Relaxed structures from a DFT study of Cr at the (11-23)[1-100] symmetric tilt grain boundary in hcp Ru

They can include metastable forms and reference structures, such as a clean host or a free molecule. Learned potentials proposed many of the starting structures, and made any amorphous part.

A periodic cell (CrRu155, net moment 1.1 μB), relaxed in r2SCAN with the first 21 atoms held:
156
Lattice="7.0255 -5.8839 0 7.0255 5.8839 0 0 0 26.038" pbc="T T T"
Ru 4.684 -3.165 0
Ru 9.367 -3.165 0
Ru 7.025 2.719 0
Ru 1.209 0.243 0.578
Ru 5.892 0.243 0.578
Ru 10.576 0.243 0.578
Ru 6.915 -2.147 1.208
Ru 4.573 3.737 1.208
Ru 9.257 3.737 1.208
Ru 6.079 -4.632 1.687
Ru 3.737 1.252 1.687
Ru 8.42 1.252 1.687
Ru 7.972 -4.632 24.351
Ru 5.631 1.252 24.351
Ru 10.314 1.252 24.351
Ru 7.135 -2.147 24.83
Ru 4.794 3.737 24.83
Ru 9.478 3.737 24.83
Ru 3.475 0.243 25.46
Ru 8.159 0.243 25.46
Ru 12.842 0.243 25.46
Ru 4.518 -1.293 2.037
Ru 9.202 -1.293 2.036
Ru 6.86 4.591 2.036
Ru 8.4 -3.758 2.56
Ru 6.059 2.126 2.56
Ru 10.742 2.125 2.559
Ru 2.168 -0.334 3.082
Ru 6.852 -0.333 3.082
Ru 11.535 -0.334 3.083
Ru 6.063 -2.789 3.597
Ru 3.721 3.095 3.598
Ru 8.403 3.095 3.597
Ru 6.86 -5.278 4.08
Ru 4.519 0.605 4.08
Ru 9.203 0.606 4.079
Ru 3.726 -1.878 4.544
Ru 8.411 -1.878 4.543
Ru 6.067 4.005 4.544
Ru 2.164 1.537 5.035
Ru 6.847 1.538 5.036
Ru 11.531 1.539 5.035
Ru 1.388 -0.929 5.531
Ru 6.072 -0.93 5.532
Ru 10.756 -0.931 5.532
Ru 6.856 -3.408 6.019
Ru 4.514 2.473 6.024
Ru 9.198 2.475 6.021
Ru 3.724 -0.006 6.514
Ru 8.407 -0.004 6.512
Ru 13.091 -0.007 6.515
Ru 4.513 -2.485 7.002
Ru 9.196 -2.484 7.001
Ru 6.855 3.399 7.004
Ru 1.389 0.919 7.49
Ru 6.071 0.92 7.495
Ru 10.755 0.918 7.492
Ru 2.162 -1.553 7.991
Ru 11.532 -1.553 7.99
Ru 6.847 -1.548 7.988
Ru 6.067 -4.019 8.477
Ru 3.729 1.864 8.479
Ru 8.41 1.866 8.478
Ru 9.201 -0.616 8.944
Ru 6.861 5.268 8.942
Ru 4.521 -0.618 8.953
Ru 3.72 -3.105 9.428
Ru 8.405 -3.104 9.426
Ru 6.066 2.774 9.435
Ru 2.173 0.325 9.934
Ru 6.851 0.319 9.95
Ru 11.535 0.322 9.933
Ru 6.058 -2.144 10.463
Ru 10.742 -2.134 10.463
Ru 8.401 3.749 10.46
Ru 6.855 -4.603 10.983
Ru 4.526 1.271 10.998
Ru 9.195 1.275 10.997
Ru 3.726 -1.255 11.348
Ru 8.42 -1.268 11.339
Ru 6.063 4.631 11.335
Ru 4.577 -3.743 11.812
Ru 9.264 -3.749 11.815
Ru 6.934 2.151 11.82
Ru 1.213 -0.256 12.417
Cr 5.893 -0.276 12.407
Ru 10.584 -0.262 12.423
Ru 7.019 -2.751 13.016
Ru 4.681 3.132 13.015
Ru 9.367 3.143 13.023
Ru 3.457 -0.258 13.624
Ru 8.09 -0.256 13.598
Ru 12.838 -0.249 13.608
Ru 4.785 -3.729 14.225
Ru 9.47 -3.738 14.228
Ru 7.115 2.16 14.228
Ru 5.645 -1.233 14.681
Ru 10.311 -1.245 14.691
Ru 7.98 4.641 14.698
Ru 9.52 1.288 15.041
Ru 7.188 -4.591 15.057
Ru 4.837 1.296 15.059
Ru 3.301 -2.129 15.574
Ru 7.983 -2.123 15.566
Ru 5.636 3.765 15.574
Ru 2.508 0.335 16.109
Ru 7.194 0.338 16.1
Ru 11.874 0.336 16.096
Ru 5.643 -3.09 16.609
Ru 10.324 -3.089 16.615
Ru 7.986 2.794 16.613
Ru 4.844 -0.602 17.092
Ru 9.525 -0.605 17.09
Ru 7.183 5.279 17.093
Ru 7.978 -4.007 17.561
Ru 5.638 1.88 17.56
Ru 10.318 1.876 17.557
Ru 7.2 -1.54 18.049
Ru 2.517 -1.541 18.052
Ru 11.882 -1.539 18.051
Ru 3.293 0.926 18.546
Ru 7.975 0.929 18.546
Ru 12.657 0.932 18.542
Ru 4.851 -2.477 19.035
Ru 9.534 -2.476 19.038
Ru 7.193 3.408 19.037
Ru 0.957 0.005 19.526
Ru 5.641 0.004 19.527
Ru 10.324 0.005 19.525
Ru 7.192 -3.402 20.017
Ru 4.851 2.482 20.017
Ru 9.534 2.481 20.017
Ru 3.293 -0.925 20.507
Ru 7.976 -0.924 20.507
Ru 12.661 -0.925 20.508
Ru 2.519 1.545 21.003
Ru 7.202 1.545 21.003
Ru 11.886 1.545 21.002
Ru 5.641 -1.872 21.495
Ru 10.325 -1.871 21.496
Ru 7.983 4.012 21.495
Ru 7.19 -5.273 21.958
Ru 4.848 0.61 21.958
Ru 9.531 0.61 21.958
Ru 7.988 -2.784 22.441
Ru 5.646 3.101 22.441
Ru 10.33 3.1 22.441
Ru 2.517 -0.331 22.957
Ru 7.2 -0.331 22.956
Ru 11.884 -0.33 22.957
Ru 5.65 -3.756 23.478
Ru 3.308 2.128 23.479
Ru 7.992 2.128 23.479
Ru 4.85 -1.292 24.006
Ru 9.533 -1.292 24.006
Ru 7.192 4.593 24.006

A periodic cell (CrRu155, net moment 0.8 μB), relaxed in r2SCAN with the first 21 atoms held:
156
Lattice="7.0255 -5.8839 0 7.0255 5.8839 0 0 0 26.038" pbc="T T T"
Ru 4.684 -3.165 0
Ru 9.367 -3.165 0
Ru 7.025 2.719 0
Ru 1.209 0.243 0.578
Ru 5.892 0.243 0.578
Ru 10.576 0.243 0.578
Ru 6.915 -2.147 1.208
Ru 4.573 3.737 1.208
Ru 9.257 3.737 1.208
Ru 6.079 -4.632 1.687
Ru 3.737 1.252 1.687
Ru 8.42 1.252 1.687
Ru 7.972 -4.632 24.351
Ru 5.631 1.252 24.351
Ru 10.314 1.252 24.351
Ru 7.135 -2.147 24.83
Ru 4.794 3.737 24.83
Ru 9.478 3.737 24.83
Ru 3.475 0.243 25.46
Ru 8.159 0.243 25.46
Ru 12.842 0.243 25.46
Ru 4.518 -1.292 2.036
Ru 9.201 -1.291 2.036
Ru 6.86 4.592 2.036
Ru 8.401 -3.758 2.561
Ru 6.059 2.127 2.561
Ru 10.742 2.126 2.56
Ru 2.167 -0.332 3.083
Ru 6.85 -0.333 3.083
Ru 11.535 -0.332 3.081
Ru 6.062 -2.786 3.598
Ru 3.72 3.098 3.598
Ru 8.403 3.097 3.597
Ru 6.86 -5.275 4.08
Ru 4.518 0.607 4.081
Ru 9.202 0.608 4.079
Ru 3.725 -1.876 4.545
Ru 8.409 -1.875 4.544
Ru 6.068 4.007 4.545
Ru 2.163 1.542 5.034
Ru 6.847 1.539 5.038
Ru 11.53 1.541 5.034
Ru 1.387 -0.929 5.536
Ru 6.071 -0.929 5.533
Ru 10.754 -0.927 5.532
Ru 6.854 -3.407 6.024
Ru 4.513 2.478 6.021
Ru 9.195 2.478 6.026
Ru 3.723 -0.003 6.512
Ru 8.405 0.001 6.513
Ru 13.089 -0.001 6.511
Ru 4.511 -2.485 7.006
Ru 9.196 -2.481 7.003
Ru 6.854 3.402 7.005
Ru 1.387 0.923 7.492
Ru 6.073 0.922 7.492
Ru 10.752 0.924 7.49
Ru 2.161 -1.547 7.988
Ru 6.847 -1.546 7.993
Ru 11.525 -1.545 7.987
Ru 6.063 -4.013 8.485
Ru 3.724 1.87 8.476
Ru 8.41 1.863 8.49
Ru 4.52 -0.612 8.946
Ru 6.858 5.27 8.948
Ru 9.194 -0.615 8.967
Ru 3.72 -3.102 9.427
Ru 8.395 -3.099 9.425
Ru 6.056 2.792 9.427
Ru 2.168 0.329 9.936
Ru 6.857 0.327 9.942
Ru 11.53 0.321 9.937
Ru 6.08 -2.131 10.473
Ru 10.753 -2.136 10.464
Ru 8.396 3.757 10.461
Ru 6.864 -4.592 10.989
Ru 4.513 1.283 10.98
Ru 9.191 1.278 10.983
Ru 3.728 -1.256 11.337
Cr 8.399 -1.278 11.328
Ru 6.072 4.629 11.344
Ru 4.581 -3.742 11.816
Ru 9.251 -3.73 11.805
Ru 6.918 2.137 11.81
Ru 1.215 -0.253 12.431
Ru 10.569 -0.282 12.392
Ru 5.883 -0.244 12.443
Ru 7.039 -2.709 13.009
Ru 4.679 3.135 13.016
Ru 9.367 3.148 13.022
Ru 8.172 -0.244 13.529
Ru 12.822 -0.257 13.614
Ru 3.469 -0.249 13.606
Ru 4.789 -3.732 14.224
Ru 9.467 -3.734 14.22
Ru 7.134 2.147 14.224
Ru 5.63 -1.253 14.703
Ru 10.312 -1.247 14.688
Ru 7.969 4.634 14.7
Ru 9.528 1.296 15.044
Ru 7.189 -4.597 15.05
Ru 4.848 1.291 15.055
Ru 3.307 -2.127 15.577
Ru 7.989 -2.128 15.572
Ru 5.647 3.755 15.574
Ru 2.513 0.333 16.097
Ru 7.202 0.335 16.089
Ru 11.876 0.331 16.099
Ru 5.644 -3.099 16.612
Ru 10.328 -3.094 16.608
Ru 7.987 2.788 16.61
Ru 4.847 -0.609 17.096
Ru 9.529 -0.607 17.089
Ru 7.186 5.277 17.093
Ru 7.981 -4.008 17.554
Ru 5.641 1.871 17.557
Ru 10.323 1.876 17.559
Ru 7.201 -1.542 18.049
Ru 11.886 -1.544 18.049
Ru 2.518 -1.541 18.05
Ru 3.293 0.928 18.544
Ru 7.977 0.926 18.543
Ru 12.66 0.927 18.546
Ru 4.852 -2.479 19.036
Ru 9.536 -2.478 19.034
Ru 7.194 3.405 19.036
Ru 0.959 0.001 19.525
Ru 5.643 0.001 19.525
Ru 10.326 0.001 19.524
Ru 7.195 -3.404 20.015
Ru 4.852 2.479 20.016
Ru 9.535 2.479 20.016
Ru 3.294 -0.925 20.507
Ru 7.978 -0.926 20.506
Ru 12.662 -0.926 20.507
Ru 2.52 1.544 21.002
Ru 7.204 1.543 21.002
Ru 11.887 1.543 21.003
Ru 5.642 -1.873 21.496
Ru 10.325 -1.873 21.494
Ru 7.983 4.011 21.495
Ru 7.19 -5.274 21.958
Ru 4.849 0.608 21.957
Ru 9.532 0.608 21.957
Ru 7.989 -2.785 22.44
Ru 5.647 3.099 22.441
Ru 10.331 3.099 22.441
Ru 2.517 -0.331 22.956
Ru 7.201 -0.332 22.956
Ru 11.885 -0.332 22.956
Ru 5.651 -3.757 23.478
Ru 3.309 2.127 23.479
Ru 7.993 2.127 23.477
Ru 4.85 -1.292 24.006
Ru 9.534 -1.292 24.005
Ru 7.192 4.592 24.007

A periodic cell (CrRu155, net moment 1 μB), relaxed in r2SCAN with the first 21 atoms held:
156
Lattice="7.0255 -5.8839 0 7.0255 5.8839 0 0 0 26.038" pbc="T T T"
Ru 4.684 -3.165 0
Ru 9.367 -3.165 0
Ru 7.025 2.719 0
Ru 1.209 0.243 0.578
Ru 5.892 0.243 0.578
Ru 10.576 0.243 0.578
Ru 6.915 -2.147 1.208
Ru 4.573 3.737 1.208
Ru 9.257 3.737 1.208
Ru 6.079 -4.632 1.687
Ru 3.737 1.252 1.687
Ru 8.42 1.252 1.687
Ru 7.972 -4.632 24.351
Ru 5.631 1.252 24.351
Ru 10.314 1.252 24.351
Ru 7.135 -2.147 24.83
Ru 4.794 3.737 24.83
Ru 9.478 3.737 24.83
Ru 3.475 0.243 25.46
Ru 8.159 0.243 25.46
Ru 12.842 0.243 25.46
Ru 4.517 -1.292 2.036
Ru 9.2 -1.291 2.037
Ru 6.859 4.593 2.035
Ru 8.4 -3.757 2.56
Ru 6.058 2.127 2.561
Ru 10.741 2.126 2.561
Ru 2.165 -0.332 3.083
Ru 6.85 -0.332 3.082
Ru 11.533 -0.332 3.083
Ru 6.06 -2.785 3.597
Ru 3.718 3.097 3.598
Ru 8.402 3.099 3.599
Ru 6.857 -5.276 4.081
Ru 4.516 0.609 4.08
Ru 9.2 0.607 4.081
Ru 3.722 -1.873 4.544
Ru 8.406 -1.875 4.544
Ru 6.064 4.008 4.545
Ru 2.16 1.543 5.037
Ru 6.843 1.544 5.036
Ru 11.527 1.541 5.037
Ru 1.384 -0.926 5.532
Ru 6.067 -0.926 5.531
Ru 10.751 -0.929 5.536
Ru 6.851 -3.404 6.023
Ru 4.508 2.48 6.026
Ru 9.191 2.478 6.028
Ru 3.718 0.001 6.513
Ru 8.402 -0.001 6.515
Ru 13.086 0.001 6.512
Ru 4.508 -2.479 7.001
Ru 9.194 -2.477 7.004
Ru 6.847 3.403 7.004
Ru 1.38 0.928 7.495
Ru 6.065 0.923 7.494
Ru 10.748 0.925 7.494
Ru 2.154 -1.54 7.991
Ru 6.84 -1.543 7.985
Ru 11.519 -1.545 7.988
Ru 6.062 -4.013 8.478
Ru 3.716 1.865 8.494
Ru 8.401 1.874 8.482
Ru 4.513 -0.61 8.948
Ru 6.851 5.277 8.948
Ru 9.193 -0.612 8.951
Ru 3.713 -3.099 9.424
Ru 8.403 -3.099 9.449
Ru 6.048 2.785 9.431
Ru 2.166 0.326 9.939
Ru 6.84 0.327 9.932
Ru 11.534 0.334 9.939
Ru 6.054 -2.134 10.473
Ru 10.722 -2.131 10.479
Ru 8.393 3.759 10.465
Ru 6.832 -4.6 10.976
Ru 4.478 1.281 11.006
Ru 9.203 1.299 10.988
Ru 3.722 -1.252 11.334
Ru 8.387 -1.233 11.334
Ru 6.066 4.625 11.344
Ru 4.56 -3.739 11.818
Cr 9.26 -3.73 11.807
Ru 6.917 2.145 11.814
Ru 5.9 -0.255 12.42
Ru 10.578 -0.262 12.419
Ru 1.22 -0.202 12.434
Ru 7.071 -2.758 13.019
Ru 4.694 3.146 13.036
Ru 9.355 3.168 13.018
Ru 8.15 -0.258 13.619
Ru 12.84 -0.26 13.605
Ru 3.482 -0.246 13.599
Ru 4.797 -3.737 14.22
Ru 9.477 -3.749 14.172
Ru 7.139 2.147 14.227
Ru 5.651 -1.257 14.695
Ru 10.321 -1.255 14.694
Ru 7.976 4.637 14.705
Ru 7.194 -4.6 15.05
Ru 4.862 1.283 15.05
Ru 9.539 1.289 15.048
Ru 3.315 -2.129 15.573
Ru 8.003 -2.139 15.57
Ru 5.655 3.753 15.581
Ru 2.521 0.328 16.093
Ru 7.205 0.329 16.103
Ru 11.886 0.331 16.099
Ru 5.651 -3.098 16.612
Ru 10.333 -3.096 16.601
Ru 7.995 2.787 16.611
Ru 4.855 -0.612 17.089
Ru 9.537 -0.612 17.091
Ru 7.193 5.274 17.097
Ru 7.989 -4.014 17.555
Ru 5.645 1.869 17.558
Ru 10.33 1.871 17.557
Ru 2.525 -1.543 18.048
Ru 7.209 -1.547 18.049
Ru 11.888 -1.549 18.049
Ru 3.299 0.924 18.541
Ru 7.983 0.923 18.545
Ru 12.666 0.922 18.545
Ru 4.858 -2.48 19.036
Ru 9.541 -2.482 19.033
Ru 7.199 3.403 19.036
Ru 0.964 -0.001 19.527
Ru 5.648 -0.001 19.525
Ru 10.331 0 19.526
Ru 7.199 -3.407 20.015
Ru 4.856 2.476 20.015
Ru 9.54 2.478 20.015
Ru 3.299 -0.928 20.505
Ru 7.982 -0.929 20.506
Ru 12.665 -0.928 20.506
Ru 2.524 1.541 21.001
Ru 7.207 1.542 21.003
Ru 11.89 1.542 21.002
Ru 5.645 -1.875 21.495
Ru 10.328 -1.874 21.494
Ru 7.986 4.009 21.494
Ru 7.193 -5.276 21.958
Ru 4.851 0.608 21.957
Ru 9.535 0.608 21.957
Ru 7.991 -2.786 22.441
Ru 5.649 3.098 22.441
Ru 10.333 3.099 22.441
Ru 2.519 -0.333 22.955
Ru 7.203 -0.333 22.956
Ru 11.886 -0.333 22.955
Ru 5.652 -3.757 23.478
Ru 3.31 2.126 23.478
Ru 7.994 2.127 23.478
Ru 4.851 -1.293 24.005
Ru 9.534 -1.293 24.005
Ru 7.193 4.591 24.006

A periodic cell (CrRu155, net moment 0.9 μB), relaxed in r2SCAN with the first 21 atoms held:
156
Lattice="7.0255 -5.8839 0 7.0255 5.8839 0 0 0 26.038" pbc="T T T"
Ru 4.684 -3.165 0
Ru 9.367 -3.165 0
Ru 7.025 2.719 0
Ru 1.209 0.243 0.578
Ru 5.892 0.243 0.578
Ru 10.576 0.243 0.578
Ru 6.915 -2.147 1.208
Ru 4.573 3.737 1.208
Ru 9.257 3.737 1.208
Ru 6.079 -4.632 1.687
Ru 3.737 1.252 1.687
Ru 8.42 1.252 1.687
Ru 7.972 -4.632 24.351
Ru 5.631 1.252 24.351
Ru 10.314 1.252 24.351
Ru 7.135 -2.147 24.83
Ru 4.794 3.737 24.83
Ru 9.478 3.737 24.83
Ru 3.475 0.243 25.46
Ru 8.159 0.243 25.46
Ru 12.842 0.243 25.46
Ru 4.517 -1.292 2.035
Ru 9.201 -1.291 2.034
Ru 6.858 4.594 2.035
Ru 8.4 -3.756 2.56
Ru 6.058 2.127 2.56
Ru 10.742 2.128 2.561
Ru 2.166 -0.33 3.081
Ru 6.85 -0.332 3.083
Ru 11.534 -0.331 3.08
Ru 6.061 -2.786 3.598
Ru 3.718 3.099 3.598
Ru 8.403 3.097 3.602
Ru 6.859 -5.276 4.08
Ru 4.516 0.61 4.08
Ru 9.199 0.61 4.082
Ru 3.724 -1.875 4.543
Ru 8.405 -1.873 4.543
Ru 6.066 4.009 4.543
Ru 2.161 1.543 5.037
Ru 6.845 1.541 5.037
Ru 11.528 1.54 5.036
Ru 1.385 -0.926 5.532
Ru 6.07 -0.927 5.529
Ru 10.753 -0.925 5.529
Ru 6.853 -3.404 6.024
Ru 4.508 2.481 6.022
Ru 9.194 2.48 6.022
Ru 3.72 0.002 6.512
Ru 8.403 -0.005 6.519
Ru 13.088 0 6.512
Ru 4.51 -2.478 7.002
Ru 9.189 -2.478 7.015
Ru 6.851 3.403 7.003
Ru 1.38 0.933 7.499
Ru 6.066 0.929 7.49
Ru 10.752 0.927 7.488
Ru 2.158 -1.54 7.989
Ru 6.853 -1.549 7.993
Ru 11.522 -1.545 7.987
Ru 6.071 -4.012 8.477
Ru 3.719 1.875 8.489
Ru 8.402 1.875 8.478
Ru 4.514 -0.61 8.94
Ru 9.192 -0.613 8.94
Ru 6.858 5.278 8.943
Ru 3.713 -3.099 9.425
Cr 8.394 -3.102 9.402
Ru 6.053 2.788 9.427
Ru 2.157 0.338 9.943
Ru 6.843 0.33 9.935
Ru 11.528 0.33 9.935
Ru 6.057 -2.128 10.462
Ru 10.733 -2.135 10.453
Ru 8.395 3.754 10.466
Ru 6.859 -4.588 10.968
Ru 4.507 1.289 10.995
Ru 9.195 1.285 10.99
Ru 3.732 -1.256 11.332
Ru 8.399 -1.269 11.32
Ru 6.064 4.635 11.337
Ru 4.572 -3.738 11.81
Ru 9.23 -3.717 11.789
Ru 6.913 2.147 11.81
Ru 5.896 -0.253 12.43
Ru 10.58 -0.253 12.428
Ru 1.207 -0.236 12.429
Ru 7.019 -2.74 13.013
Ru 4.688 3.151 13.024
Ru 9.366 3.156 13.017
Ru 3.474 -0.252 13.599
Ru 8.157 -0.26 13.598
Ru 12.834 -0.259 13.611
Ru 4.793 -3.743 14.225
Ru 9.486 -3.743 14.214
Ru 7.136 2.14 14.224
Ru 5.635 -1.256 14.702
Ru 10.319 -1.255 14.7
Ru 7.977 4.629 14.699
Ru 7.194 -4.601 15.048
Ru 9.533 1.285 15.046
Ru 4.851 1.286 15.051
Ru 3.311 -2.131 15.576
Ru 7.997 -2.135 15.573
Ru 5.652 3.752 15.577
Ru 2.517 0.327 16.097
Ru 7.204 0.324 16.096
Ru 11.885 0.327 16.102
Ru 5.648 -3.101 16.611
Ru 10.33 -3.103 16.608
Ru 7.99 2.782 16.61
Ru 4.85 -0.612 17.095
Ru 9.534 -0.613 17.094
Ru 7.192 5.272 17.095
Ru 7.985 -4.015 17.557
Ru 5.644 1.868 17.558
Ru 10.326 1.87 17.558
Ru 2.522 -1.546 18.05
Ru 7.205 -1.547 18.05
Ru 11.889 -1.548 18.051
Ru 3.296 0.923 18.545
Ru 7.98 0.923 18.545
Ru 12.664 0.923 18.547
Ru 4.855 -2.482 19.036
Ru 9.539 -2.483 19.035
Ru 7.197 3.401 19.036
Ru 0.962 -0.002 19.527
Ru 5.646 -0.002 19.526
Ru 10.329 -0.002 19.526
Ru 7.197 -3.407 20.016
Ru 4.854 2.476 20.017
Ru 9.539 2.477 20.017
Ru 3.297 -0.929 20.507
Ru 7.98 -0.929 20.507
Ru 12.664 -0.929 20.507
Ru 2.522 1.541 21.003
Ru 7.206 1.54 21.003
Ru 11.889 1.54 21.003
Ru 5.643 -1.875 21.495
Ru 10.327 -1.875 21.495
Ru 7.985 4.009 21.495
Ru 7.192 -5.277 21.958
Ru 4.85 0.607 21.958
Ru 9.534 0.607 21.958
Ru 7.99 -2.786 22.441
Ru 5.649 3.097 22.441
Ru 10.332 3.097 22.441
Ru 2.518 -0.333 22.956
Ru 7.202 -0.333 22.956
Ru 11.886 -0.333 22.956
Ru 5.652 -3.758 23.478
Ru 3.31 2.126 23.478
Ru 7.993 2.127 23.478
Ru 4.851 -1.293 24.006
Ru 9.534 -1.293 24.006
Ru 7.192 4.591 24.006

A periodic cell (CrRu155, net moment 1 μB), relaxed in r2SCAN with the first 21 atoms held:
156
Lattice="7.0255 -5.8839 0 7.0255 5.8839 0 0 0 26.038" pbc="T T T"
Ru 4.684 -3.165 0
Ru 9.367 -3.165 0
Ru 7.025 2.719 0
Ru 1.209 0.243 0.578
Ru 5.892 0.243 0.578
Ru 10.576 0.243 0.578
Ru 6.915 -2.147 1.208
Ru 4.573 3.737 1.208
Ru 9.257 3.737 1.208
Ru 6.079 -4.632 1.687
Ru 3.737 1.252 1.687
Ru 8.42 1.252 1.687
Ru 7.972 -4.632 24.351
Ru 5.631 1.252 24.351
Ru 10.314 1.252 24.351
Ru 7.135 -2.147 24.83
Ru 4.794 3.737 24.83
Ru 9.478 3.737 24.83
Ru 3.475 0.243 25.46
Ru 8.159 0.243 25.46
Ru 12.842 0.243 25.46
Ru 4.517 -1.293 2.035
Ru 9.202 -1.294 2.035
Ru 6.859 4.591 2.035
Ru 8.4 -3.759 2.558
Ru 6.058 2.125 2.559
Ru 10.742 2.126 2.56
Ru 2.167 -0.333 3.081
Ru 6.85 -0.333 3.082
Ru 11.534 -0.334 3.082
Ru 6.06 -2.788 3.595
Ru 3.719 3.094 3.599
Ru 8.403 3.097 3.596
Ru 6.859 -5.279 4.08
Ru 4.518 0.605 4.08
Ru 9.2 0.603 4.083
Ru 3.724 -1.88 4.543
Ru 8.409 -1.879 4.545
Ru 6.067 4.006 4.543
Ru 2.163 1.539 5.034
Ru 6.845 1.537 5.034
Ru 11.528 1.538 5.034
Ru 1.385 -0.931 5.532
Ru 6.071 -0.934 5.533
Ru 10.751 -0.933 5.533
Ru 6.851 -3.408 6.018
Ru 4.51 2.474 6.019
Ru 9.195 2.475 6.022
Ru 3.719 -0.007 6.513
Ru 8.405 -0.006 6.511
Ru 13.088 -0.006 6.51
Ru 4.51 -2.487 7.002
Ru 9.194 -2.493 7.01
Ru 6.851 3.398 7
Ru 1.388 0.922 7.497
Ru 6.066 0.918 7.49
Ru 10.75 0.915 7.493
Ru 6.84 -1.552 7.984
Ru 2.162 -1.545 7.992
Ru 11.526 -1.548 7.987
Ru 6.065 -4.022 8.481
Ru 3.714 1.858 8.486
Ru 8.404 1.864 8.477
Ru 4.51 -0.62 8.942
Ru 9.2 -0.619 8.943
Ru 6.856 5.273 8.95
Ru 3.714 -3.103 9.424
Ru 8.4 -3.113 9.425
Ru 6.059 2.776 9.422
Cr 2.171 0.311 9.913
Ru 6.851 0.315 9.934
Ru 11.53 0.322 9.937
Ru 6.056 -2.142 10.464
Ru 10.737 -2.14 10.462
Ru 8.397 3.753 10.463
Ru 6.853 -4.624 10.987
Ru 4.516 1.282 10.99
Ru 9.193 1.277 10.993
Ru 8.412 -1.27 11.338
Ru 3.7 -1.246 11.323
Ru 6.068 4.618 11.333
Ru 9.265 -3.787 11.789
Ru 4.568 -3.745 11.812
Ru 6.911 2.127 11.809
Ru 1.235 -0.279 12.402
Ru 5.896 -0.272 12.415
Ru 10.577 -0.258 12.428
Ru 7.038 -2.743 13.029
Ru 4.688 3.155 13.027
Ru 9.356 3.154 13.005
Ru 3.479 -0.24 13.6
Ru 8.15 -0.247 13.601
Ru 12.841 -0.24 13.595
Ru 4.792 -3.729 14.223
Ru 9.472 -3.729 14.22
Ru 7.127 2.151 14.223
Ru 5.638 -1.246 14.699
Ru 10.317 -1.247 14.7
Ru 7.973 4.637 14.696
Ru 9.533 1.296 15.046
Ru 7.186 -4.584 15.056
Ru 4.849 1.3 15.055
Ru 3.31 -2.119 15.575
Ru 7.994 -2.122 15.578
Ru 5.652 3.764 15.578
Ru 2.515 0.339 16.095
Ru 7.202 0.338 16.1
Ru 11.883 0.339 16.099
Ru 5.646 -3.089 16.614
Ru 10.33 -3.091 16.612
Ru 7.99 2.796 16.606
Ru 4.848 -0.603 17.094
Ru 9.532 -0.603 17.095
Ru 7.191 5.281 17.096
Ru 7.984 -4.005 17.56
Ru 5.642 1.878 17.559
Ru 10.324 1.879 17.558
Ru 2.521 -1.537 18.05
Ru 7.204 -1.538 18.052
Ru 11.887 -1.538 18.051
Ru 3.295 0.931 18.545
Ru 7.979 0.93 18.547
Ru 12.662 0.93 18.546
Ru 4.854 -2.475 19.037
Ru 9.538 -2.475 19.037
Ru 7.197 3.408 19.035
Ru 0.961 0.004 19.527
Ru 5.645 0.005 19.527
Ru 10.329 0.005 19.527
Ru 7.196 -3.401 20.018
Ru 4.854 2.482 20.017
Ru 9.537 2.483 20.017
Ru 3.296 -0.924 20.507
Ru 7.979 -0.923 20.507
Ru 12.663 -0.924 20.507
Ru 2.521 1.546 21.003
Ru 7.205 1.546 21.003
Ru 11.889 1.546 21.003
Ru 5.643 -1.87 21.497
Ru 10.326 -1.87 21.497
Ru 7.984 4.013 21.496
Ru 7.191 -5.273 21.958
Ru 4.85 0.611 21.958
Ru 9.533 0.611 21.958
Ru 7.99 -2.784 22.442
Ru 5.648 3.1 22.442
Ru 10.332 3.1 22.442
Ru 2.518 -0.33 22.956
Ru 7.202 -0.33 22.957
Ru 11.886 -0.33 22.957
Ru 5.651 -3.755 23.478
Ru 3.309 2.128 23.478
Ru 7.993 2.128 23.478
Ru 4.851 -1.291 24.007
Ru 9.534 -1.291 24.007
Ru 7.193 4.592 24.007
